DFT results

Formula	Symmetry	Case	Functional	Remark	Result
As2 Ga1 In2 Sb1	#164	-	r2SCAN	-	lowest optical phonon at the zone centre (negative if imaginary) 49.62 cm⁻¹
hexagonal-diamond germanium	-	-	PBEsol	-	lowest optical phonon at the zone centre (negative if imaginary) 48.74 cm⁻¹
Nb1 P2 Ta1	#156	-	PET-OMat-S (machine-learned potential)	-	lowest optical phonon at the zone centre (negative if imaginary) -69.70 cm⁻¹
Ge1 Ru2 Si1	#4	+1.5% [010] uniaxial strain, lateral dimensions fixed	PBE	-	lowest optical phonon at the zone centre (negative if imaginary) 127.5 cm⁻¹
Ga1 Mn1 Pt2	#225	fixed Co2MnGa cell	PBEsol	-	lowest optical phonon at the zone centre (negative if imaginary) 144.1 cm⁻¹
Ba2 La1 O6 Ta1	#148	biaxially strained by +4.5% in the (0001) plane	PET-OMAD-S (machine-learned potential)	-	lowest optical phonon at the zone centre (negative if imaginary) 68.40 cm⁻¹
Bi1 S3 Sb1	-	free-standing 2D crystal	PBE	-	lowest optical phonon at the zone centre (negative if imaginary) 40.28 cm⁻¹
P (phosphorus)	-	free-standing 2D crystal	r2SCAN	-	lowest optical phonon at the zone centre (negative if imaginary) 441.7 cm⁻¹
Ge1 Hf1 Si1 Zr1	#25	-	PET-MAD-S 1.6 (machine-learned potential)	-	lowest optical phonon at the zone centre (negative if imaginary) -102.1 cm⁻¹
InS	I4/mcm	-	MACE-MPA-0 (machine-learned potential)	-	lowest optical phonon at the zone centre (negative if imaginary) -32.11 cm⁻¹
Al2 Co1 Ru1	#123	at 6 GPa	PET-OMat-S (machine-learned potential)	-	lowest optical phonon at the zone centre (negative if imaginary) 185.2 cm⁻¹
PbTiO3 (lead titanate)	#38	biaxially strained by -0.75% in the (001) plane	SevenNet-l3i5 (machine-learned potential)	-	lowest optical phonon at the zone centre (negative if imaginary) 73.12 cm⁻¹
Ga3Al	I4/mmm	at 8 GPa	LDA	-	lowest optical phonon at the zone centre (negative if imaginary) 87.96 cm⁻¹
ScAlO3	R3m	-	vdW-DF2	-	lowest optical phonon at the zone centre (negative if imaginary) 193.7 cm⁻¹
Co2Li11	I-43m	-	SevenNet-l3i5 (machine-learned potential)	not the ground state	lowest optical phonon at the zone centre (negative if imaginary) 88.79 cm⁻¹
In1 N2 Sc1	#123	uniaxial strain ∥ [001]: +1%	PBE+D3(BJ)-ATM	-	lowest optical phonon at the zone centre (negative if imaginary) 150.2 cm⁻¹
δ-AuSn	P63/mmc	+4.5% shear strain between [0001] and [11-20]	PBEsol	-	lowest optical phonon at the zone centre (negative if imaginary) 52.83 cm⁻¹
Al1 As2 Ga2 Sb1	#8	-	PET-MAD-S 1.6 (machine-learned potential)	-	lowest optical phonon at the zone centre (negative if imaginary) 54.85 cm⁻¹
TiAl	P4/nmm	-1.5% uniaxial strain along [100], other dimensions held	r2SCAN	-	lowest optical phonon at the zone centre (negative if imaginary) 104.5 cm⁻¹
Cl2 Na1 O8 Rb1	#160	-	MACE-MPA-0+D3(BJ) (machine-learned potential)	-	lowest optical phonon at the zone centre (negative if imaginary) -129.3 cm⁻¹
In2SeS	P-6m2	+1% biaxial strain in the (0001) plane	PET-MAD-S 1.6+D3(BJ) (machine-learned potential)	-	lowest optical phonon at the zone centre (negative if imaginary) 20.49 cm⁻¹
BiBr3	P-31m	-	PBE+D3(BJ)	-	lowest optical phonon at the zone centre (negative if imaginary) 33.47 cm⁻¹; mean electronic relative permittivity 4.944; long-wavelength refractive index (mean over directions) 2.224; birefringence (extraordinary less ordinary index) -0.292
Ga1 N3 Y2	#139	-	PET-OMat-S (machine-learned potential)	-	lowest optical phonon at the zone centre (negative if imaginary) -245.2 cm⁻¹
Mg3 Se1 Te2	#156	-	LDA	-	lowest optical phonon at the zone centre (negative if imaginary) 33.50 cm⁻¹